With r²SCAN+rVV10, we obtain for La₂Te [Pnma, no. 62] a density of 6.58 g/cm³, an energy above competing phases of 52 meV/atom, a cohesive energy of 4.84 eV/atom and a states at Fermi level of 0.65 per eV per atom. Calculations on Sc₂ZrN₃ [Immm, no. 71] with r²SCAN, from the Fermi surface yield a mean plasma frequency of 5.46 eV. With r²SCAN+rVV10, we obtain for Cu₂HgSiSeS₃ [Cm, no. 8] a net magnetic moment of 0.0 μB/atom. With GW (G₀W₀@r²SCAN), we obtain for Zn3SeS2 [Cc] (start: r²SCAN) a computed band gap of 3.3 eV.